Simulation summary

With HSE, we obtain for the hydrogen–hydrogen complex (H_i–H_i) in monoclinic HfO2 (charge +1, spin 1/2, about C1 symmetry, nucleus: Hf with 7 O at 2.03 to 2.28 Å, 3.55 Å from the atom with the most spin) (remark: hardly checked against measurements for such a metal; this charge is never the stable one; the orbital term is left out, and may be large; the isotropic part lacks core polarization) an isotropic component of the ¹⁷⁷Hf hyperfine tensor of 11.9 MHz and a dipolar ¹⁷⁷Hf hyperfine coupling constant T (A∥ = a_iso + 2T) of -0.39 MHz.